First-principles data

## Mo(C6H6)2 on am-SiO2 with a surface Si-CH3 concentration of 4.1×10¹⁴ cm⁻², coverage 0.69 per nm², intact
r2SCAN+rVV10 results
remark: one small patch, and a learned potential made the glass
closest-contact distance between adsorbate H and surface O atoms not bonded to each other: 2.57 angstrom

## threefold-coordinated Si atom bonded to two Ge and one Si close to the interface between a HfO2/SiO2 bilayer and Si0.75Ge0.25(001) epitaxially strained to Si, 0.6 Å into the Si0.75Ge0.25 from interface 4, the lower (001) face of Si0.75Ge0.25 against SiO2, total charge 0, reaction: Si• + NH3 → Si-NH2 + H
RPBE results
remark: one path at one site in one model; the bonds that change differ from those named; the released atom ends up bonded, not free; not checked against measurements
forward reaction barrier: 1.24 eV
reverse barrier: 0.42 eV
reaction energy ΔE_r (E_FS − E_IS): 0.82 eV

## reaction Hf(CH3NCH2)(N(CH3)2)3* → Hf(N(CH3)2)3* + CH3NCH2* on Hf/N-terminated HfN(100)
RPBE//rev-vdW-DF2 results
remark: the program warned about an electronic state; no saddle, as the path falls straight to the products
ΔE_max of the proposed path vs. adsorbed reactant: 1.24 eV

## ruthenium aluminide (RuAl) (#221), freestanding 1.9 nm (110) film, 9 atomic layers
PBEsol + non-self-consistent spin-orbit coupling on rescaled r2SCAN geometries results
remark: functionals differ widely on its moments
g(E_F), electronic density of states per atom at the Fermi level: 0.868 states/(eV atom)

## a-TiO2 with a surface OH coverage of 4.1 per nm², tris(acetylacetonato)ruthenium adsorbed, 1.46 nm² cell, gas at 10 Pa
transition-state theory on rev-vdW-DF2//r2SCAN+rVV10 results
remark: not checked against measurements; a lower, reacted state exists; one patch of a glass that a learned potential made
log₁₀ of the equilibrium fractional surface coverage of the undissociated molecule at 250 °C, reactions excluded: -5.6

## reduced-density amorphous InGaZnO4 (ρ = 5.53 g cm⁻³), O atom (neighbours In at 2.09 Å (which has 5 O), In at 2.21 Å (6 O), In at 2.22 Å (6 O), In at 2.45 Å (6 O)), defect-free, quenched sample 2, 1 eV broadening, energy scale calibrated to ZnO's measured peak
r2SCAN with half a core hole results
remark: not checked against measurements; a learned potential made the glass
peak absorption cross section at the oxygen K edge (1st peak out of 2): 1.00 Mb
O K-edge absorption cross section at the 2nd of 2 peaks: 0.93 Mb

## 3C-SiC (F-43m), Ca on Si's site, charge +1, 3 unpaired electrons, no free-carrier scattering, 1e20 defects/cm³
PBEsol (partly with r2SCAN force constants) + T-matrix and Boltzmann transport results
remark: the same calculation in r2SCAN missed its lab check on dopants that give free carriers; the defect's scattering is probably a little low; leaves out scattering by the defect's spin or reorientation; may not be converged in the phonon mesh; from a small supercell, whose images affect the defect strongly
lattice thermal conductivity suppression (1 − κ_L/κ_L,0) at 300 K: 63 %
300 K thermal resistivity rise due to defects: 3.6 m K/kW

## non-crystalline In-Zn oxide of metal composition In:Zn = 5:1, O atom (bonded to 3 In; 3.40 Å from the defect) at an O vacancy holding one H (charge +1; as H on metal; the missing O was bonded to 3 In and 1 Zn; nearest metals In at 2.0 Å, Zn at 2.5 Å, In at 2.6 Å, In at 2.8 Å and In at 3.0 Å)
r2SCAN results
remark: such values missed their lab check; a learned potential made the glass
¹⁷O QCC (C_Q): 6.11 MHz
electric-field-gradient (EFG) asymmetry η: 0.61

## freestanding (001)-oriented Hf0.5Zr0.5O2 thin film 6 cation layers thick, cut from the ferroelectric orthorhombic Pca2_1 phase, polar axis c, Hf and Zr in alternate planes, with 2 H2O taken up on each face per 26 Å² cell, faces named by its polarization as cut
HSE06 on r2SCAN+rVV10 geometries results
remark: not checked against measurements; the film left that phase as it relaxed, and what it became depends on the search; sensitive to the arrangement of H; the k-mesh can miss a band edge
ionization potential of the positively poled surface: 7.48 eV
E_vac − E_VBM at the negative polar surface: 7.48 eV
depth of the conduction band minimum below the vacuum level of the positive polar face: 2.02 eV
χ (P⁻ surface): 2.02 eV
computed bandgap (counting any surface states): 5.46 eV

## aqueous cleavage of the Si-N bond of Si(OPO(OH)2)(OH)2-NHSiH3 (a cluster model of nitride in phosphoric acid) by F⁻, 3 further explicit waters, etchant at 1 mol/L, associative path
ωB97M-V/C-PCM//B3LYP-D4 results
remark: this method missed its lab check
ΔG(separated reactants → product complex) at 25 °C: -71.3 kJ mol⁻¹

## single Li interstitial in silicon-rich amorphous SiN:H with 13% H content, charge +1, mean over cells
r2SCAN results
remark: not checked against measurements; the glass is a bond-switching model
energy barrier to migrate 10 Å from the most stable site: 1.51 eV

## gas-phase fragmentation of the PbBr2⁻ anion to Br⁻ and neutral PbBr
ωB97M-V//ωB97X-D3(BJ) results
remark: not checked against measurements
D(0 K): 1.44 eV

## beta-gallium oxide, Ag(Ga) center, in its lowest form at each charge
DD-r2SCAN results
remark: not checked against measurements
trap level E_t − E_v (0/−): 2.98 eV
pressure dependence of the (0/-1) level above E_V, d(E_T − E_V)/dP: 20 meV/GPa
pressure coefficient of E_C − ε(0/-1): 24 meV/GPa

## initially bare Mo(100), after adsorbing 5.1 F per nm², reaction 1/2 F2(g) → F(surface), 0.79 nm² cell
RPBE//r2SCAN+rVV10 results
remark: r2SCAN+rVV10 missed its lab check; r2SCAN+rVV10's magnetism here may be an artefact
avg. reaction energy, zero to current coverage: -4.00 eV
mean energy of reaction for raising the coverage from 2.5 per nm² to this value: -4.00 eV

## FSO3H → OSFO2 + H (gas phase), parent molecule: fluorosulfonic acid
PBE0-D3(BJ)//ωB97X-D3(BJ) results
remark: not checked against measurements
bond dissociation energy (BDE) at 0 K: 4.44 eV

## interstitial C at the (211) twin boundary in θ-CuAl2, one solute atom per 0.74 nm²
r2SCAN results
remark: not checked against measurements
Rice-Wang ΔW_sep per solute, most favorable free-surface site on either side of the fracture (< 0 embrittling): -0.18 eV
segregation-induced change in ideal work of fracture per unit area, solute at its most stable site on either fracture surface: -0.04 J/m²
E_seg^FS (interstitial in bulk CuAl2 → lowest-energy site on either fracture surface, negative = bound): -0.38 eV